First-principles data

1. rhombohedral aluminium trifluoride, shear strain of +1.5% between the [1-100] and [11-20] directions: LDA strain energy 0.568 meV per atom, τ_shear 1.175 GPa
2. Ba2TiSnO6 (Fm-3m): LDA cell volume per atom 13.1 Å³/atom